DFT results

Formula, System, Theory, Remark, Result
the reaction MoH2(EtCp)2* → MoH2(cyclo[C(CHCH3)CHCHCHCH])(EtCp)* + H* on Mo(110) precovered with 1.7 (EtCp) per nm², 1.75 nm² cell, optB88-vdW//rev-vdW-DF2, the same calculation in rev-vdW-DF2 missed its lab check on clean surfaces' barriers, "energy of the transition state relative to the gas-phase reactant -3.06 eV; energy of the transition state less that on the clean surface, both relative to the gas 1.18 eV"
t-HfO2:La (P42/nmc) with 6.25% La on the cation sublattice and 1.56% charge-compensating V_O on the O sublattice, "epitaxially strained to the (111) plane of the polar phase at -1% biaxial strain, in its own lowest-energy orientation, single Hf30La2O63 SQS", PBEsol, "the same calculation in r2SCAN+rVV10 missed its lab check; the tetragonal cell is distorted, and is tetragonal only on average", energy relative to the polar Pca21 film 22.9 meV per formula unit